Computed values

Ba3Hg2Cd2As4 [P-3m1] / r2SCAN / DOS near EF (about ±0.4 eV): 0.344 states/eV per atom
Ti3NbPdPt [I4/mmm] / HSE06 (remark: doubtful: the cell and its end members may not have kept one structure) / enthalpy of mixing ΔH_mix from the P4/mmm end members Ti3NbPd2 and Ti3NbPt2: -19.07 meV atom⁻¹
Mg4ZnS2Te3 [Imm2] / PBEsol / average ε∞: 5.694 / orientationally averaged refractive index in the long-wavelength limit: 2.386
cubic CrTaF6 [Fm-3m] / PBEsol (remark: doubtful: the cell is unstable against strain in DFT) / elastic tensor component C11: -76.52 GPa / elastic tensor component C12: 85.70 GPa / elastic tensor component C44: 3.93 GPa